DFT results

DFT-LDA predicts that hexagonal La2Se2HF (#187) (remark: doubtful: it includes the strain energy of another functional's geometry) has a formation energy of -2.37 eV/atom. DFT-LDA gives Ni3Ga2Zn (P-3m1) a formation energy of -0.42 eV/atom. r²SCAN+rVV10 gives IrPt3 (Pmmm) (remark: doubtful: it includes the strain energy of another functional's geometry) a formation energy of 0.06 eV/atom. BLYP gives cubic Hf3InN4 (#221) (remark: doubtful: it includes the strain energy of another functional's geometry) a formation energy of -1.17 eV/atom. GGA-PBEsol predicts that trigonal SrInP (#156) has a formation energy of -0.69 eV/atom. HSE gives tetragonal Ta8NiSi3 (#89) a formation energy of -0.60 eV/atom. HSE predicts that MnFe3 (Pm-3m) has a formation energy of 0.12 eV/atom. GGA-PBEsol gives orthorhombic ZnCdSSe (#25) a formation energy of -0.65 eV/atom. OFR2 predicts that orthorhombic VMoSiGe (#25) has a formation energy of -0.14 eV/atom. GGA-PBEsol gives orthorhombic ScCoC2 (#38) a formation energy of -0.41 eV/atom. MACE-MPA-0 (machine-learned potential) gives tetragonal Ti4WRu (#123) a formation energy of -0.23 eV/atom. PET-OMAD-S (machine-learned potential) predicts that trigonal CaCu2P2 (#164) has a formation energy of -0.52 eV/atom. HSE gives monoclinic LuScHf2Ge8 (#8) a formation energy of -0.56 eV/atom. HSE predicts that hexagonal Sc3IrIn2Al3 (#189) (remark: doubtful: it includes the strain energy of another functional's geometry) has a formation energy of -0.74 eV/atom. r²SCAN predicts that Pt3B (P6322) has a formation energy of -0.19 eV/atom. PBEsol+SOC gives SrLaIr2P2 (P-3m1) (remark: doubtful: it includes the strain energy of another functional's geometry) a formation energy of -1.00 eV/atom. r²SCAN gives tetragonal Pd8Ga (#139) a formation energy of -0.24 eV/atom. GGA-PBEsol predicts that Sc5GaN6 (P2/m) has a formation energy of -1.72 eV/atom. r²SCAN-L predicts that orthorhombic ordered Ta0.5Nb0.5W3 (#65) (remark: doubtful: it includes the strain energy of another functional's geometry) has a formation energy of -0.07 eV/atom. r²SCAN+SOC predicts that Sb2Al2N3P (P3m1) has a formation energy of -0.35 eV/atom. r²SCAN+rVV10 gives tetragonal Sr4Bi2O (#139) a formation energy of -1.74 eV/atom. GGA-PBEsol gives trigonal SrMgRh2Ge2 (#164) a formation energy of -0.69 eV/atom. r²SCAN+SOC gives hexagonal ZrTa2C (#194) a formation energy of -0.41 eV/atom. PET-MAD-S 1.6 (machine-learned potential) gives tetragonal RbZnAs (#129) a formation energy of -0.54 eV/atom.